Computed values

We ran r²SCAN on YWB₄ (001) (space group #71) and found that its surface energy is 1.6 J/m2. When the (110) surface of W2Tc3Al (space group P4/mmm) is calculated with r²SCAN, the surface energy is 3.0 J/m2. When K₂WO₄ (001) (space group #12) is calculated with r²SCAN, the surface energy is 0.3 J/m2. We ran RPBE on In₅Bi₂Te (20-1) (space group #8) and found that its surface energy is 0.1 J/m2. When Cu₂HgGeTe₃S (110) (space group #8) is calculated with r²SCAN+rVV10, the surface energy is 0.5 J/m2. We ran r²SCAN+rVV10 on the (100) surface of rock-salt YSb (space group Fm-3m) and found that its surface energy is 0.8 J/m2. We ran r²SCAN on CdIn₂SnN₄ (112) (space group #121) and found that its surface energy is 1.7 J/m2. We ran r²SCAN on γ-Au₅Zn₈ (411) and found that its surface energy is 1.0 J/m2.